[PBEsol+DMFT] tetragonal MoPt6Pd [P4/mmm, No. 123]: max. long-lived d moment (PM state) = 0.248 μB, largest instantaneous d-electron local moment = 1.807 μB
[PBEsol+DMFT] tetragonal Ru2Al3 [I4/mmm, No. 139], Co incorporated on the Ru sublattice (Co_Ru), 1/10 substitution: max. long-lived d moment (PM state) = 0.090 μB, largest instantaneous d-electron local moment = 1.363 μB
[PBEsol+DMFT] cubic TaRu2Fe [Fm-3m, No. 225]: max. long-lived d moment (PM state) = 2.846 μB, largest instantaneous d-electron local moment = 3.007 μB
[PBEsol+DMFT] VMoS2TeSe [Pm]: max. long-lived d moment (PM state) = 0.616 μB, largest instantaneous d-electron local moment = 1.901 μB, quasiparticle mass enhancement 1/Z = 1.571
[PBEsol+DMFT] D022 NbAl3, Be incorporated on the Al sublattice (Be_Al) (site 1 of 2), x_Be = 16.7%: max. long-lived d moment (PM state) = 0.117 μB, largest instantaneous d-electron local moment = 1.727 μB
[PBEsol+DMFT] tetragonal SrNi2Ga2 [P4/nmm, No. 129]: max. long-lived d moment (PM state) = 0.094 μB, largest instantaneous d-electron local moment = 0.972 μB, quasiparticle mass enhancement 1/Z = 1.211
[PBEsol+DMFT] trigonal Hf2VCN2 [P3m1, No. 156], (11-20) surface, 6.3 Å thin film: max. long-lived d moment (PM state) = 0.309 μB, largest instantaneous d-electron local moment = 1.802 μB, quasiparticle mass enhancement 1/Z = 1.188
[PBEsol+DMFT] Mn3Ge [P63/mmc], In substituting for Ge, 1 in 6: max. long-lived d moment (PM state) = 1.684 μB, largest instantaneous d-electron local moment = 2.506 μB
[PBEsol+DMFT] monoclinic ordered W0.5Mo1.5C [P2, No. 3]: max. long-lived d moment (PM state) = 0.092 μB, largest instantaneous d-electron local moment = 1.746 μB
[PBEsol+DMFT] tetragonal ScFe4Ga4Al4 [I4/mmm, No. 139]: max. long-lived d moment (PM state) = 0.924 μB, largest instantaneous d-electron local moment = 1.884 μB
[PBEsol+DMFT] tetragonal Ti5SbP2 [I4/mcm, No. 140], Cl incorporated on the P sublattice (Cl_P), x_Cl = 25%: max. long-lived d moment (PM state) = 0.130 μB, largest instantaneous d-electron local moment = 1.673 μB
[PBEsol+DMFT] Ti2WAl [Fm-3m], (110) surface, 4.5 Å film: max. long-lived d moment (PM state) = 0.308 μB, largest instantaneous d-electron local moment = 1.641 μB, quasiparticle mass enhancement 1/Z = 1.207
[PBEsol+DMFT] tetragonal CoNi2Al3 [P4/mmm, No. 123]: max. long-lived d moment (PM state) = 0.249 μB, largest instantaneous d-electron local moment = 1.318 μB
[PBEsol+DMFT] WMoGeSi3 [P4/mmm], neutral Si vacancy (next to 1 Ge, 4 Mo, 4 Si and 1 W), 48-atom cell: max. long-lived d moment (PM state) = 0.060 μB, largest instantaneous d-electron local moment = 1.717 μB
[PBEsol+DMFT] tetragonal V6Ga2C [I4/mmm, No. 139], (101) surface, 13.2 Å thin film: max. long-lived d moment (PM state) = 0.432 μB, largest instantaneous d-electron local moment = 1.984 μB, quasiparticle mass enhancement 1/Z = 1.365
[PBEsol+DMFT] TiV2NbO8 [Pm], S substituting for O (site 4 of 8), 1 in 16: max. long-lived d moment (PM state) = 1.512 μB, largest instantaneous d-electron local moment = 2.009 μB
[PBEsol+DMFT] SrCaMnBiO6 [Cm]: max. long-lived d moment (PM state) = 3.190 μB, largest instantaneous d-electron local moment = 3.388 μB
[PBEsol+DMFT] Cu6MoO8 [Pm-3]: max. long-lived d moment (PM state) = 1.854 μB, largest instantaneous d-electron local moment = 2.205 μB
[PBEsol+DMFT] MnN [I4/m], (110) surface, 10.5 Å film: max. long-lived d moment (PM state) = 1.050 μB, largest instantaneous d-electron local moment = 2.270 μB, quasiparticle mass enhancement 1/Z = 1.934
[PBEsol+DMFT] tetragonal FePdNi [I4mm, No. 107]: max. long-lived d moment (PM state) = 2.575 μB, largest instantaneous d-electron local moment = 2.792 μB
[PBEsol+DMFT] B2 CoFe [Pm-3m], Ag substituting for Fe, 1 in 16: max. long-lived d moment (PM state) = 2.461 μB, largest instantaneous d-electron local moment = 2.707 μB
[PBEsol+DMFT] cubic MnFe2Al [Fm-3m, No. 225], Au incorporated on the Al sublattice (Au_Al), 1/8 substitution (remark: not the ground state): max. long-lived d moment (PM state) = 2.962 μB, largest instantaneous d-electron local moment = 3.271 μB
[PBEsol+DMFT] triclinic NbGa5Se9 [P1, No. 1], close dopant pair: max. long-lived d moment (PM state) = 0.070 μB, largest instantaneous d-electron local moment = 1.632 μB
[PBEsol+DMFT] rhombohedral CdCN2 [R-3m, No. 166], Mn incorporated on the Cd sublattice (Mn_Cd), x_Mn = 12.5%: max. long-lived d moment (PM state) = 4.804 μB, largest instantaneous d-electron local moment = 4.825 μB